Computed values

α-cristobalite SiO2(101) with 4.9 single silanols per nm², C atom (in C8H19HfN2O2; bonded to 2 O and C) of the adsorbed product of the step O-Hf(NEtMe)3* + AcOH → O-Hf(NEtMe)2(OAc)* + HNEtMe (earlier: Hf(NEtMe)4 binds at O-H and loses NEtMe as HNEtMe), coverage 0.61 per nm² by r2SCAN ΔSCF on r2SCAN+rVV10 geometries (remark: not checked against measurements; the product may have lower forms; less sure, as electrons probably drifted into a level that the hole pulls down) => C 1s core-level shift (CLS) from the line of C with bonds to 2 O and to C in gas-phase AcOH -1.25 eV, C 1s final-state shift vs. C with 2 O and one C as nearest neighbors in AcOH vapor -1.86 eV
(2×2)-O/Ru(0001) (0.25 ML, hcp hollow), C atom (bonded to 3 H and Pt; C-Pt 2.14 Å) of intact adsorbed Pt(MeCp)Me3, adsorbed at an areal density of 0.99/nm² by RPBE ΔSCF on r2SCAN+rVV10 geometries (remark: not checked against measurements; partly dissociated, with a bond stretched by over 18%) => C 1s XPS chemical shift vs. C bonded to 3 H and Pt in gas-phase (MeCp)PtMe3 (adsorbate-free surface work function added) -0.87 eV
SiO2/4H-SiC(11-20) stack, C atom (bonded to 3 Si at 1.78 to 1.81 Å; 2.0 Å from the defect's centre; 5.4 Å into the 4H-SiC from the interface) at a Si vacancy (charge -2; spin moment 2 μB; 3.8 Å into the 4H-SiC from the interface) in a stack by PBEsol ΔSCF on HSE06 geometries (remark: atoms' shifts narrowly missed their lab check; one small model of the interface; the mean of any spin-split line) => C 1s binding energy shift with respect to the same atom without the defect -2.32 eV